{"formula": "IrO2", "sg": "P42/mnm", "case": "neutral O vacancy, 24-atom cell", "xc": "r2SCAN meta-GGA", "average nearest-neighbor outward relaxation at the defect site [angstrom]": -0.134, "maximum host-atom displacement Δr_max [angstrom]": 0.211}
{"formula": "MgSnO2", "sg": "P21/m, #11", "case": "neutral O vacancy (next to 4 Sn), supercell size: 32 atoms", "xc": "PBE+D3(BJ)", "average nearest-neighbor outward relaxation at the defect site [angstrom]": -0.086, "maximum host-atom displacement Δr_max [angstrom]": 0.174}
{"formula": "NbWCN", "sg": "Pmm2, #25", "case": "neutral C-on-N antisite, supercell size: 32 atoms", "xc": "r2SCAN meta-GGA", "average nearest-neighbor outward relaxation at the defect site [angstrom]": -0.004, "maximum host-atom displacement Δr_max [angstrom]": 0.010}
{"formula": "ordered AlP0.5As0.5", "sg": "R3m, #160", "case": "neutral Al vacancy (next to 1 As and 3 P), supercell size: 28 atoms", "xc": "r2SCAN meta-GGA", "average nearest-neighbor outward relaxation at the defect site [angstrom]": 0.060, "maximum host-atom displacement Δr_max [angstrom]": 0.185}
{"formula": "MnRu3", "sg": "P63/mmc, #194", "case": "neutral Mn vacancy, supercell size: 24 atoms", "xc": "DFT (PBEsol)", "average nearest-neighbor outward relaxation at the defect site [angstrom]": -0.001, "maximum host-atom displacement Δr_max [angstrom]": 0.027}
{"formula": "MoReS2Te2", "sg": "Imm2", "case": "neutral S-on-Mo antisite, 24-atom cell", "xc": "r2SCAN meta-GGA", "average nearest-neighbor outward relaxation at the defect site [angstrom]": -0.175, "maximum host-atom displacement Δr_max [angstrom]": 0.209}
{"formula": "GeTi2VO8", "sg": "Cmm2", "case": "neutral O vacancy (site 3 of 4), 24-atom cell", "xc": "DFT (PBE)", "average nearest-neighbor outward relaxation at the defect site [angstrom]": 0.290, "maximum host-atom displacement Δr_max [angstrom]": 0.429}
{"formula": "ordered Mg0.75Zn0.25F2", "sg": "Pmmm, #47", "case": "neutral Zn-on-Mg antisite (site 2 of 3), supercell size: 36 atoms", "xc": "DFT (PBE)", "average nearest-neighbor outward relaxation at the defect site [angstrom]": 0.034, "maximum host-atom displacement Δr_max [angstrom]": 0.042}
{"formula": "IrPdGe", "sg": "P4/nmm", "case": "neutral Ge vacancy, 24-atom cell", "xc": "r2SCAN meta-GGA", "remark": "doubtful: the cell's symmetry or starting geometry may have kept it from a lower structure", "average nearest-neighbor outward relaxation at the defect site [angstrom]": -0.143, "maximum host-atom displacement Δr_max [angstrom]": 0.202}
{"formula": "YGaSc4N6", "sg": "P2/m, #10", "case": "neutral Y-on-Sc antisite (site 1 of 2), supercell size: 24 atoms", "xc": "DFT (PBE)", "average nearest-neighbor outward relaxation at the defect site [angstrom]": 0.065, "maximum host-atom displacement Δr_max [angstrom]": 0.166}
{"formula": "Ti2PtNiSi2", "sg": "Pmn21, #31", "case": "neutral Si vacancy (next to 3 Ni, 1 Pt and 5 Ti), supercell size: 24 atoms", "xc": "r2SCAN meta-GGA", "average nearest-neighbor outward relaxation at the defect site [angstrom]": -0.064, "maximum host-atom displacement Δr_max [angstrom]": 0.192}
{"formula": "Nb2CuAl", "sg": "Pmmm, #47", "case": "neutral Nb-on-Cu antisite, supercell size: 32 atoms", "xc": "DFT (PBEsol)", "average nearest-neighbor outward relaxation at the defect site [angstrom]": 0.025, "maximum host-atom displacement Δr_max [angstrom]": 0.060}
{"formula": "Sr3Nb2TiO9", "sg": "P-3m1", "case": "neutral Nb-on-Sr antisite (site 1 of 2), 30-atom cell", "xc": "DFT (PBEsol)", "average nearest-neighbor outward relaxation at the defect site [angstrom]": 0.013, "maximum host-atom displacement Δr_max [angstrom]": 0.111}
{"formula": "CuPt-ordered GaP0.5As0.5", "sg": "R3m, #160", "case": "neutral Ga vacancy (next to 3 As and 1 P), supercell size: 28 atoms", "xc": "DFT (PBE)", "average nearest-neighbor outward relaxation at the defect site [angstrom]": -0.268, "maximum host-atom displacement Δr_max [angstrom]": 0.328}
{"formula": "silver tin diselenide", "sg": "R-3m, #166", "case": "neutral Ag-on-Sn antisite, supercell size: 28 atoms", "xc": "DFT (PBE)", "average nearest-neighbor outward relaxation at the defect site [angstrom]": -0.004, "maximum host-atom displacement Δr_max [angstrom]": 0.058}
{"formula": "ordered Ta0.25Nb0.75N", "sg": "C2, #5", "case": "neutral Ta-on-Nb antisite (site 2 of 2), supercell size: 32 atoms", "xc": "DFT (PBEsol)", "average nearest-neighbor outward relaxation at the defect site [angstrom]": -0.011, "maximum host-atom displacement Δr_max [angstrom]": 0.013}